First-principles data

According to r²SCAN, a Si-on-Ge substitution in FeB-type ZrGe (1 in 16) has a lattice parameter along the a axis of 7.105 Å, a b-axis length of 3.899 Å, a unit cell dimension c of 5.407 Å, a doped-site bond distance d_avg, averaged over the 9 nearest neighbours of 2.761 Å and a relative change in volume per atom of -0.412 %.

According to r²SCAN, H substituting for O (site 3 of 4) in CaAl2O4 (P21/m) (6.25% H) has a cell spin magnetic moment of 1 μ_B and a largest on-site spin moment of 0.095 μ_B.

According to r²SCAN, a Pb-on-In substitution in Ga2 In1 (Fd-3m, cubic) (1 in 8) has a substitution energy of 0.0 eV.

At the PET-OMat-S+D3(BJ) (machine-learned potential) level, Hf3 S8 Ti1 (R-3m, rhombohedral) shows a volume per atom of 21 Å³ per atom.

At the OFR2 level, a neutral vacant C site (next to 3 Nb and 3 W) in Al1 C2 Nb2 W1 (P63mc, hexagonal) (48-atom cell, from the pure elements) (remark: doubtful: it includes the strain energy of another functional's geometry) shows an energy of formation of 0.6 eV.

According to PBEsol, an As-on-N substitution in Ga1 N1 O1 Zn1 (Pca21, orthorhombic) (1 in 8) has a computed largest eigenvalue gap in the neighborhood of the Fermi level of 0.864 eV and a computed energy separation between the highest filled and lowest empty states of 0.864 eV.

According to r²SCAN, neutral interstitial C in C1 Ta1 (P63/mmc, hexagonal) (36-atom cell, Ta-rich) has an energy of formation of 4.0 eV.

According to LDA, a (1 1 0)-oriented Pb3 Se1 Sn2 Te4 surface (I4/mmm, tetragonal) (9.5 Å film) has an ionisation energy of 4.5 eV.